Ag2GaAlO4 (I-4) | HSE06 | computed smallest direct gap: 2.24 eV | computed band gap with SOC: 1.96 eV
Ba2Pt3AgSi4 (P-4m2) | r2SCAN | Ba 5d partial density of states at the Fermi level per eV per Ba atom: 0.52 | Pt 5d partial density of states at the Fermi level per eV per Pt atom: 0.29 | Ag 4d partial density of states at the Fermi level per eV per Ag atom: 0.12 | Si 3p partial density of states at the Fermi level per eV per Si atom: 0.58
La3RuAl (P-1) | r2SCAN | energy width ΔE of the hyperbolic window: 0.00 eV | interband ε_2 averaged over 800–2500 nm: 43
Ir3Si5 (P21/c) | r2SCAN shifted to the HSE06 gap | refractive index n (λ → ∞): 3.98 | optical dielectric constant: 15.9 | index of refraction n for 589 nm light: 5.06 | Δn(λ → ∞): 0.083 | double refraction for 589 nm light: 0.407 | direct absorption edge (α = 1 μm⁻¹): 1.67 eV [experiment: Ir3Si5 (P21/c): refractive index = 3.912 (at 1549.8 nm, polycrystalline film, spectroscopic ellipsometry)]
MgAg4 (I4/m) | r2SCAN | Ag 4d partial density of states at the Fermi level per eV per Ag atom: 0.034
Pu2(SO4)3 (C2/c) | r2SCAN+U | mean Bader effective charge Q_B of Pu: 2.35 e | mean Bader effective charge Q_B of S: 4.14 e | mean Bader effective charge Q_B of O: -1.43 e
hollandite-type KCr4O8 | r2SCAN+U | computed insulating-spin bandgap: 3.82 eV
LiAg2PdBr6 (P1) | r2SCAN+rVV10 | principal component of the electric field gradient at the lithium site: -0.054 ×10²¹ V/m² | η_Q(Li): 0.77 | absolute value of eQV_zz/h at the lithium nucleus: 0.052 MHz | highest ν_NQR(Li): 0.029 MHz